Computed values

Q: What does DFT-r2SCAN give for a substitutional indium impurity at the zinc site (In(Zn)) in Se1 Zn1 (charge +1, atom: Se with 3 Zn at 2.49 Å and 1 In at 2.59 Å, 2.6 Å from the defect)?
A: The Bader charge of Se (ground state) is -0.79 e and the change in the Bader charge of Se (from the perfect crystal) is 0.01 e.